First-principles data

crystal, symmetry, system, theory, remark, result
ZrSiO4, I41/amd, "P on Si's site next to a vacancy of Zr, charge -3, C2v symmetry, local vibrational mode: the highest of 2", r²SCAN, "its lab check passed, but had no case like this", harmonic wavenumber ν̃ 1196 cm⁻¹
hydroxylated α-Al2O3(0001) surface with 15.3 bridging OH groups per nm², -, "band of the antisymmetric deformation of CH3 bonded to Si (6 modes per cell) at the reacting site after the step O-H* + SiMe3Cl → O-SiMe3* + HCl, simulation cell of 1.4 nm²", r2SCAN+rVV10, such values missed their lab check in r2SCAN+rVV10; the product may have lower forms, intensity-weighted harmonic frequency ΣI_iω_i/ΣI_i 1470 cm⁻¹; harmonic frequency ω of the deuterated analog (D for H) 1061 cm⁻¹
(-111) facet of monoclinic HfO2 hydroxylated to 2.3 terminal and 2.3 bridging OH sites per nm², -, "band of the O-H stretch of OH bonded to Hf (one mode per cell) at the reacting site before the step OH* + aniline → NHPh* + H2O, simulation cell of 1.3 nm²", r2SCAN+rVV10, such values missed their lab check in r2SCAN+rVV10, band position (harmonic approximation) 3809 cm⁻¹; Morse-corrected vibrational frequency 3623 cm⁻¹; harmonic frequency ω of the deuterated analog (D for H) 2772 cm⁻¹
amorphous SiO2 surface carrying 4.1 × 10¹⁴ OH/cm², -, "band of the Hf-N stretch of N bonded to two C and Hf (mixed with the rock of CH3 bonded to C; skeletal bend at N bonded to two C and Hf; the higher in wavenumber of 2 such; one mode per cell) at the reacting site before the step O-H* + O-Hf(NEtMe)3* → (O)2Hf(NEtMe)2* + HNEtMe (earlier: Hf(NEtMe)4 binds at O-H and loses NEtMe as HNEtMe), simulation cell of 1.5 nm²", rev-vdW-DF2, "such values missed their lab check in r2SCAN+rVV10; one small patch, and a learned potential made the glass", band position (harmonic approximation) 569 cm⁻¹
β-Si3N4(0001) with 6.0 NH2 and 6.0 NH per nm², -, "band of the antisymmetric Si-C stretch of CH3 bonded to Si (mixed with the rock of CH3 bonded to Si; one mode per cell) at the reacting site after the step N-H* + SiMe3Cl → N-SiMe3* + HCl, 1.5 nm² cell", rev-vdW-DF2, such values missed their lab check in r2SCAN+rVV10; the product may have lower forms, band position (harmonic approximation) 665 cm⁻¹
"clean, 2×1-reconstructed (001) face of silicon", -, "band of the antisymmetric Si-Cl stretch of Cl bonded to Si (one mode per cell) at the reacting site after the step SiH2Cl2(g) → SiHCl2* + H* (at the two atoms of one dimer (bare Si and bare Ge)), simulation cell of 2.4 nm²", GGA-PBEsol, the product may have lower forms, band position (harmonic approximation) 560 cm⁻¹
(111)-oriented bixbyite In2O3 with a hydroxylated surface (bridging OH: 3.4 nm⁻²), -, "band of the Hf-O stretch of OH bonded to Hf and In (mixed with the In-O stretch of OH bonded to Hf and In; skeletal bend at In bonded to six O; one mode per cell) at the reacting site after the step O-H* + HfCl4 → O-HfCl3* + HCl, simulation cell of 1.8 nm²", GGA-PBEsol, such values missed their lab check in r2SCAN+rVV10; the product may have lower forms, band position (harmonic approximation) 427 cm⁻¹
wurtzite GaN, "P6_3mc, No. 186", "Zn on the Ga site complexed with H at an interstitial site, charge 0, C3v symmetry, local vibrational mode: the 3rd highest of 3, mostly of atoms other than the defect's H, in a phonon gap", r²SCAN, "its lab check passed, but had no case like this", harmonic wavenumber ν̃ 504 cm⁻¹; harmonic wavenumber with deuterium substituted for the hydrogen atom of the defect 494 cm⁻¹; harmonic frequency ω with nitrogen-15 substituted for one nitrogen-14 atom at a distance of 1.01 Å from the defect's hydrogen 492 cm⁻¹
uncovered (0001) face of ruthenium, -, "band of the skeletal bend at B bonded to two F and Ru (the higher in wavenumber of 2 such; one mode per cell) at the reacting site before the step F* + BF2* → BF3 (earlier: BF3 dissociates at its bond to F), simulation cell of 1.0 nm²", GGA-PBEsol, such values missed their lab check in r2SCAN+rVV10, band position (harmonic approximation) 550 cm⁻¹
gaseous InHF, -, name: fluorohydridoindium, ωB97X-D3(BJ), -, harmonic frequency 1 of 3 (lowest to highest) 417 cm⁻¹; harmonic frequency 2 of 3 (lowest to highest) 561 cm⁻¹; harmonic frequency 3 of 3 (lowest to highest) 1596 cm⁻¹
4H-SiC, -, "C-on-Si antisite defect complexed with O on the C site, 4H polytype, charge +2, Cs symmetry, local vibrational mode: the 2nd highest of 2", RPBE at r2SCAN's lattice, may lie within the host's longitudinal optical band, harmonic wavenumber ν̃ 1017 cm⁻¹
sinoite (Si2N2O), -, "Al on the Si site complexed with H at an interstitial site, charge 0, C1 symmetry, local vibrational mode: the 2nd highest of 2, mostly of atoms other than the defect's H, in a phonon gap", RPBE at r2SCAN's lattice, "its lab check passed, but had no case like this; may lie within the host's longitudinal optical band", harmonic wavenumber ν̃ 791 cm⁻¹
"fluorinated anatase TiO2(001), with 4.7 terminal F per nm²", -, "band of the Ti-F stretch of F bonded to Ti (6 modes per cell), simulation cell of 1.3 nm²", GGA-PBEsol, such values missed their lab check in r2SCAN+rVV10; the real surface's full reconstruction is left out, intensity-weighted harmonic frequency ΣI_iω_i/ΣI_i 797 cm⁻¹
zinc-blende AlAs, "F-43m, No. 216", "H at an interstitial site, charge +1, Cs but nearly C3v symmetry, local vibrational mode: the 6th highest of 6, in a phonon gap", r²SCAN, "its lab check passed, but had no case like this", harmonic wavenumber ν̃ 242 cm⁻¹
gaseous Rh(O)H2⁺, -, "triplet, rearranged, cation of: dihydridooxorhodium", ωB97X-D3(BJ), -, harmonic frequency 1 of 6 (lowest to highest) 372 cm⁻¹; harmonic frequency 2 of 6 (lowest to highest) 587 cm⁻¹; harmonic frequency 3 of 6 (lowest to highest) 826 cm⁻¹; harmonic frequency 4 of 6 (lowest to highest) 1019 cm⁻¹; harmonic frequency 5 of 6 (lowest to highest) 1284 cm⁻¹; harmonic frequency 6 of 6 (lowest to highest) 3475 cm⁻¹
gaseous SnCl3⁺, -, "singlet, cation of: tin trichloride", ωB97X-D3(BJ), -, harmonic frequency 1 of 6 (lowest to highest) 106 cm⁻¹; harmonic frequency 2 of 6 (lowest to highest) 106 cm⁻¹; harmonic frequency 3 of 6 (lowest to highest) 112 cm⁻¹; harmonic frequency 4 of 6 (lowest to highest) 412 cm⁻¹; harmonic frequency 5 of 6 (lowest to highest) 481 cm⁻¹; harmonic frequency 6 of 6 (lowest to highest) 481 cm⁻¹